hydroxylated monoclinic HfO2(-111), with 2.3 terminal OH and 2.3 bridging OH per nm², surface O atom (bonded to 2 Hf, and to Si of the adsorbate; 0.6 Å below the adsorbate-free surface's top heavy atom) beside reacted SiI4 (split into I3Si (on Hf and O) and I (on Hf)), coverage 0.76 per nm² by r²SCAN ΔSCF on r²SCAN+rVV10 geometries (remark: its lab check passed, but had no case like this; other products may be lower) => binding energy E$_{b}$ of the oxygen 1s level with respect to the vacuum level of the surface without adsorbates (calibrated to one measured line) 536.55 eV, ΔBE(O 1s) vs. the substrate peak 1.35 eV, initial-state part of BE(O 1s) − BE(substrate O 1s) 0.93 eV, O 1s final-state shift vs. the substrate line 0.42 eV
a shorted capacitor of polar (Pca21) HfO2 (111) between Ru(0001) electrodes, 6 cation planes thick, hcp Ru strained to fit the film, abrupt single-domain model, polarization counted from cubic fluorite, with 1/2 O removed for each outermost cation at its top interface, polarized toward the top interface by LDA on r²SCAN+rVV10 geometries (remark: not checked against measurements; includes any change in the interface's reconstruction) => uncorrected ΔE$_{red}$ (stoichiometric → reduced interface, vs. O$_{2}$ at 0 K) 4.00 eV per O removed